Crystal; Case; Method; Remark; Distance of the migrated O to its nearest Co in the relaxed structure [Å]
short-circuited CoSi₂/o-ZrO₂/CoSi₂ heterostructure (polar Pca2_1 phase, Co-terminated electrodes, all layers (001)-oriented); 8 cation planes thick, fluorite-type CoSi2 strained to fit the film, abrupt single-domain model, polarization counted from cubic fluorite, polarized from bottom to top, with one O moved from the film's outermost layer into the electrode at the bottom interface, one per 53 Å², neutral cell; r²SCAN+rVV10; not checked against measurements; 1.82